Formula  System  Functional  Remark  Result
gaseous methanesulfonic acid (MeSO3H)  S atom (bonded to 3 O and C), in the isolated-molecule limit  r2SCAN ΔSCF on r2SCAN+rVV10 geometries  -  EB(S 2p3/2) (E_vac = 0, calibrated to one experimental line) 174.87 eV; S 2p3/2 binding energy shift relative to S bonded to 2 H in gas-phase H2S 4.67 eV; initial-state S 2p3/2 chemical shift referenced to S bonded to 2 H atoms in the free H2S molecule 5.01 eV; S 2p3/2 BE shift due to final-state effects, referenced to S with 2 bonded H neighbors in H2S vapor -0.34 eV
silicon (100) surface in the 2×1 reconstruction with one chlorine atom bonded to each dimer atom  S atom (bonded to 2 Si of the surface) of adsorbed atomic S, θ = 0.85 nm⁻²  r2SCAN ΔSCF on r2SCAN+rVV10 geometries  its lab check passed, but had no case like this; a bond of the surface opens  sulfur 2p3/2 ionisation energy referred to the adsorbate-free surface's vacuum level after calibration against a single measured line 167.45 eV
gaseous dimethyl sulfide (Me2S)  S atom (bonded to 2 C), isolated molecule  r2SCAN ΔSCF on r2SCAN+rVV10 geometries  -  EB(S 2p3/2) (E_vac = 0, calibrated to one experimental line) 168.92 eV; S 2p3/2 binding energy shift relative to S bonded to 2 H in gas-phase H2S -1.28 eV; initial-state S 2p3/2 chemical shift referenced to S bonded to 2 H atoms in the free H2S molecule -0.56 eV; S 2p3/2 BE shift due to final-state effects, referenced to S with 2 bonded H neighbors in H2S vapor -0.72 eV
adsorbate-free CoSi2(111) cut to expose an intact Si-Co-Si sandwich layer  S atom (bonded to O and 2 Cl, and to Co of the surface) of intact adsorbed SOCl2, θ = 0.91 nm⁻²  RPBE ΔSCF on r2SCAN+rVV10 geometries  its lab check passed, but had no case like this; at best metastable, as a reacted form is lower  S 2p3/2 XPS peak position on a Fermi-referenced binding-energy scale calibrated with one measured line 165.41 eV
α-cristobalite SiO2(101) with 4.9 single silanols per nm²  S atom (bonded to O and Si of the surface) of adsorbed atomic S, coverage 0.61 per nm²  HSE06 ΔSCF on r2SCAN+rVV10 geometries  its lab check passed, but had no case like this; at best metastable, as a reacted form is lower; a bond of the surface opens  sulfur 2p3/2 ionisation energy referred to the adsorbate-free surface's vacuum level after calibration against a single measured line 169.66 eV
hydroxylated monoclinic HfO2(-111), with 2.3 terminal OH and 2.3 bridging OH per nm²  S atom (bonded to H and C, and to Hf of the surface; donating an H bond to O) of intact adsorbed PhSH, coverage 0.76 per nm²  HSE06 ΔSCF on r2SCAN+rVV10 geometries  its lab check passed, but had no case like this  sulfur 2p3/2 ionisation energy referred to the adsorbate-free surface's vacuum level after calibration against a single measured line 168.39 eV
adsorbate-free W(110)  S atom (in C2H5S; bonded to C, and to 3 W of the surface) of the adsorbed product of the step EtSH → SEt* + H* (EtSH dissociates at a bond to H), θ = 0.88 nm⁻²  PBEsol ΔSCF on r2SCAN+rVV10 geometries  its lab check passed, but had no case like this; the product may have lower forms  S 2p3/2 XPS peak position on a Fermi-referenced binding-energy scale calibrated with one measured line 162.98 eV
OH-terminated m-ZrO2(-111) (4.5 bridging OH nm⁻²)  S atom (bonded to H and C, and to Zr of the surface; donating an H bond to O) of intact adsorbed EtSH, θ = 0.75 nm⁻²  PBEsol ΔSCF on r2SCAN+rVV10 geometries  its lab check passed, but had no case like this; at best metastable, as a reacted form is lower  sulfur 2p3/2 ionisation energy referred to the adsorbate-free surface's vacuum level after calibration against a single measured line 168.14 eV
zinc-blende ZnS(110), with one H2S for each top Zn, a third of them split into SH and H  surface S atom (bonded to 3 Zn; accepting an H bond from S; 1.9 Å below the surface's top heavy atom; one of 4 alike)  r2SCAN ΔSCF on r2SCAN+rVV10 geometries  its lab check passed, but had no case like this; the surface is metastable, as it has a lower form  EB(S 2p3/2) (E_vac = 0, calibrated to one experimental line) 166.10 eV; ΔBE(S 2p3/2) vs. the substrate peak -0.27 eV; initial-state contribution to the S 2p3/2 core-level shift relative to the substrate peak -0.44 eV; screening component of the substrate-referenced sulfur 2p3/2 binding-energy shift 0.17 eV
Ru(0001) with one hcp-bound O atom per four top-layer Ru atoms (2×2 periodicity)  S atom (bonded to 2 C, and to Ru of the surface) of intact adsorbed thiophene, θ = 0.99 nm⁻²  PBEsol ΔSCF on r2SCAN+rVV10 geometries  its lab check passed, but had no case like this; partly dissociated, with a bond stretched by over 18%; a bond of the surface opens  S 2p3/2 XPS peak position on a Fermi-referenced binding-energy scale calibrated with one measured line 162.51 eV
bare Ir(111)  S atom (bonded to 3 Ir of the surface) of adsorbed atomic S, coverage 0.98 per nm²  RPBE ΔSCF on r2SCAN+rVV10 geometries  -  S 2p3/2 XPS peak position on a Fermi-referenced binding-energy scale calibrated with one measured line 162.09 eV
bare Mo(110)  S atom (bonded to 4 Mo of the surface) of reacted H2S (split into S (on Mo) and 2 × H (on Mo)), coverage 0.89 per nm²  r2SCAN ΔSCF on r2SCAN+rVV10 geometries  other products may be lower  S 2p3/2 XPS peak position on a Fermi-referenced binding-energy scale calibrated with one measured line 161.61 eV